## Y2Ge3O9 (#193), (10-10) facet
DFT-r2SCAN results
surface energy: 0.71 J/m2

## NiUO4 (Imma)
r²SCAN+U results
density: 8.26 g/cm³
energy above competing phases: 5 meV/atom

## MgRhGe (#129)
DFT-r2SCAN results
net magnetic moment: 0.00 μB/atom

## MnCo2Sn3 (#65)
DFT-r2SCAN results
bulk modulus: 98 GPa

## cubic pyrochlore Ca2Ta2O7, arsenic at an interstitial site (As_i)
the study of a defect (r²SCAN, against HSE06's band edges) results
defect's formation energy in mid-gap, under the growth that favours it: 4.57 eV
interstitial's formation energy in mid-gap, from its element: 4.57 eV

## orthorhombic MgSiN2 (Pna21)
DD-RSH-CAM results
calculated band gap: 6.47 eV
measured: band gap = 5.6 eV (X-ray emission and absorption)

## Cu2ZnGeTe2S2 (#31), (010) facet
DFT-r2SCAN results
surface energy: 0.17 J/m2

## Pr2Ti3O8I2 (#60)
DFT-r2SCAN results
density: 5.21 g/cm³
energy above competing phases: 85 meV/atom

## BaSr2Br6 (#162)
r²SCAN+rVV10 results
net magnetic moment: 0.00 μB/atom

## MgZn3Se4 (#121), start: r²SCAN
G₀W₀@r²SCAN results
least direct gap by G0W0 from r2SCAN: 3.07 eV
excess of the least direct gap over the band gap by G0W0 from r2SCAN: 0.00 eV

## NbGe32Si31 (#215)
DFT-r2SCAN results
volume: 21.5 Å³/atom

## Pd5Sn3 (Cmmm)
DFT-r2SCAN results
calculated band gap: 0.00 eV